Calculated properties

LiGaSi2O6 (C2/c), V_O, 8f lattice site located at 0.13, 0.26, 0.67; r²SCAN with HSE06 band edges (remark: further charges may be stable; The perfect crystal gains by a distortion that a defect or a carrier set off in another calculation, so it is probably unstable at 0 K, and these numbers are for the undistorted form); (0/2+) CTL above the VBM: 3.65 eV; (0/2+) CTL below the CBM: 2.86 eV
TiSn9O20 (C2/m), (10-1) facet, terminated by 5 O over TiSn9O10, from the bulk band edges; DFT-r2SCAN; ionisation energy: 7.98 eV
zinc-blende GaAs (F-43m), Mo on Ga's site; r²SCAN with HSE06 band edges; emission FWHM at 300 K for hole capture in charge state 0: 0.25 eV
Gd2V2O7 (Fd-3m), (331) surface, ending in O over O, 2 Gd (out of Gd3VO4) and O; DFT-r2SCAN; WF: 4.24 eV
KNa2YSi6O15 (Imma), Mg_Na, defect formation energy minimized over growth conditions; r²SCAN with HSE06 band edges (remark: further charges may be stable); defect formation enthalpy with the Fermi energy at midgap: -0.72 eV
RhSnS (P2_1/c), (001) facet, terminated by Sn over RhS, from the bulk band edges; DFT-r2SCAN; EA: 4.47 eV
SiSeS (P2_1/c), N_S; r²SCAN+rVV10 with HSE06 band edges; emission FWHM at 300 K for electron capture in charge state 0: 0.37 eV
SrTiN2 (P4/nmm), V_Sr; r²SCAN with HSE06 band edges (remark: further charges may be stable); unpaired electron count at charge +1: 1; unpaired electron count at charge -2: 0.00
wurtzite gallium(III) nitride, nearest-neighbor P_N–S_N pair; DFT-r2SCAN; ΔE relative to the closest pair (lowest found, q = +1, d = 4.5 Å): -0.06 eV
Cu2MgSnSe4 (I-4), Zn on Cu's site, site 2a at 0 0 0; r²SCAN with HSE06 band edges; (0/+) CTL above the VBM: 0.96 eV; (0/+) CTL below the CBM: 0.01 eV
KH3Se2O8 (P2_1/c), Pr_K, in equilibrium with the competing phases the host would decompose into; r²SCAN with HSE06 band edges (remark: further charges may be stable); energy of formation for net charge +2 with the electron chemical potential at the VBM: -3.16 eV; energy of formation for net charge +1 with the electron chemical potential at the VBM: 0.08 eV; energy of formation for net charge 0 with the electron chemical potential at the VBM: 2.27 eV
AgZnVO4 (I-4), self-trapped electron; DFT-r2SCAN; self-trapping energy: 0.17 eV; level depth from the CBM (E_CBM − E): 0.66 eV; distortion energy E_dist: 0.49 eV
Ca2ScMoO6 (P2_1/c), (10-1) facet, terminated by O over O and O; r²SCAN+U; specific surface energy: 1.30 J m-2
beta-strontium cyanamide, V_N; DD-RSH-CAM; (0/+) CTL above the VBM: 4.98 eV; (0/+) CTL below the CBM: 0.99 eV; (-/0) CTL above the VBM: 5.68 eV; (-/0) CTL below the CBM: 0.29 eV
dibarium trisilicate (P2_1), (001) facet, terminated by O over Ba; DFT-r2SCAN; outward relaxation of surface O atoms relative to the slab center: -0.13 Å
CuGa2AsTe2 (I-4m2), (001) facet, terminated by half a layer of Cu over Te; r²SCAN+rVV10; outward relaxation of surface Cu atoms relative to the slab center: -1.21 Å
TbPO4 (I41/amd), C on O's site; r²SCAN with HSE06 band edges (remark: further charges may be stable; 4f levels left out); (-/0) CTL above the VBM: 4.18 eV; (-/0) CTL below the CBM: 3.70 eV; (2-/-) CTL above the VBM: 5.20 eV; (2-/-) CTL below the CBM: 2.68 eV
ScFe6Ge4 (R-3m), V_Sc⁰, Sc-rich chemical potentials; DFT-r2SCAN; formation energy E_f: 2.44 eV
Gd3Nb0.2Sb0.8O7 (Cmcm), random alloy; DFT-HSE06; calculated bandgap: 4.61 eV
α-BaZn2As2 (Pnma), As on Zn's site, site 4c at 0.05 0.25 0.62; r²SCAN with HSE06 band edges; zero-phonon transition energy for electron capture by the q = 0 defect: 0.40 eV; reorganisation energy λ for electron capture by a centre of charge 0: 0.38 eV; avg. phonon energy (e⁻ capture at q = 0): 15 meV; HR factor S, lower limit (e⁻ capture, charge state 0): 25.2; classical barrier for electron capture by multiphonon emission at a center of charge 0: 0.00 eV
ScP0.25V0.75O4 (I4_1/amd), configurationally random alloy; DFT-HSE06; energy of the lowest conduction band near the k-point (0, 0, 0.16) above the valence-band top: 4.45 eV
Rh0.5Ir0.5O2 (P4_2/mnm), configurationally random alloy; DFT-r2SCAN; E_f: -0.97 eV/atom
La2Ti2SiO9 (C2/m), N on O's site, site 4i at 0.47 0 0.81, in the growth that favours it most; r²SCAN with HSE06 band edges; energy of formation for net charge +3 with the electron chemical potential at the VBM: -2.91 eV; energy of formation for net charge +2 with the electron chemical potential at the VBM: -1.49 eV; energy of formation for net charge 0 with the electron chemical potential at the VBM: 2.41 eV; energy of formation for net charge -1 with the electron chemical potential at the VBM: 4.11 eV
BaZnAsF (P4/nmm), (101) facet, terminated by As over ZnF; DFT-r2SCAN; specific surface energy: 0.59 J m-2